Computed values

| Crystal | Space group | Theory | Result |
|---|---|---|---|
| Nb$_{6}$RhSn | Pm$\bar{3}$ | DFT-r2SCAN | orbital-resolved DOS at E$_{F}$ for Nb 4d (eV⁻¹ per Nb atom) 1.48; orbital-resolved DOS at E$_{F}$ for Rh 4d (eV⁻¹ per Rh atom) 1.26; orbital-resolved DOS at E$_{F}$ for Sn 5s (eV⁻¹ per Sn atom) 0.038; orbital-resolved DOS at E$_{F}$ for Sn 5p (eV⁻¹ per Sn atom) 0.23 |
| CeNiSi | I4$_{1}$md | DFT-r2SCAN | 450 nm reflectance 47 %; 550 nm reflectance 57 %; 633 nm reflectance 60 %; 650 nm reflectance 59 % |
| SrYMgIn | P4mm | DFT-r2SCAN | orbital-resolved DOS at E$_{F}$ for Sr 4d (eV⁻¹ per Sr atom) 0.44; orbital-resolved DOS at E$_{F}$ for Y 4d (eV⁻¹ per Y atom) 0.87; orbital-resolved DOS at E$_{F}$ for In 5s (eV⁻¹ per In atom) 0.032; orbital-resolved DOS at E$_{F}$ for In 5p (eV⁻¹ per In atom) 0.39 |
| Hf$_{3}$Se$_{2}$ | I4/mmm | r²SCAN+rVV10 | interband imaginary permittivity ε″ at 0.5 eV 11; interband imaginary permittivity ε″ at 0.75 eV 4.9; interband imaginary permittivity ε″ at 1 eV 5.8; interband imaginary permittivity ε″ at 1.25 eV 14; interband imaginary permittivity ε″ at 1.5 eV 13; interband imaginary permittivity ε″ at 2 eV 10 |